Calculated properties

At the DFT-LDA level, I substituting for S (site 4 of 7) in CdZn6S7 in R3m (1 in 21) shows a theoretical largest gap near EF of 1.065 eV and a theoretical ε(lowest unoccupied) − ε(highest occupied) of 0.000 eV.
At the DFT-LDA level, Hf substituting for Ba (site 2 of 3) in Ba4Ta2O9 in P63/m (1 in 8) (remark: doubtful) shows a theoretical largest gap near EF of 3.145 eV.
At the PBE0 level, AlN7Sc6 in No. 166 shows a theoretical largest gap near EF of 1.732 eV and a theoretical ε(lowest unoccupied) − ε(highest occupied) of 1.732 eV.
According to HSE06 hybrid DFT, an arsenic dopant on an antimony site (As_Sb) in BaMg2Sb2 in No. 15 (1 in every 16 substituted) has a theoretical largest gap near EF of 1.782 eV and a theoretical ε(lowest unoccupied) − ε(highest occupied) of 1.782 eV.